Calculated properties

Hf4InGaC2 (space group R-3m), 1 + 1 superlattice by PBEsol → volume 17 Å³ per atom
Ta$_{2}$NiRh (space group Pmm2, No. 25), SL with (m, n) = (1, 1) by vdW-DF3-opt2 → volume 15 Å³ per atom
Zr$_{2}$Ta$_{2}$FeCo (space group P422, No. 89), SL with (m, n) = (2, 2) by EAM (force field) (remark: doubtful: it relaxed to a cell whose proportions differ from the given one's by over 8%) → volume 17 Å³ per atom
LaOH (space group F-43m) by SOGGA11 → volume 15 Å³ per atom
Mo2CoPt (space group I4/mmm) by BEEF-vdW → volume 14 Å³ per atom
LiBSe$_{2}$ (space group I$\bar{4}$2d, No. 122) by r2SCAN+D4 → volume 18 Å³ per atom
NbVC$_{2}$ (space group Pmmn, No. 59), SL with (m, n) = (4, 4) by SevenNet-l3i5 (machine-learned potential) → volume 10 Å³ per atom
Mg$_{4}$Ru$_{2}$CuAg (space group P4/mmm, No. 123), SL with (m, n) = (3, 3) by PET-OMAD-S (machine-learned potential) → volume 15 Å³ per atom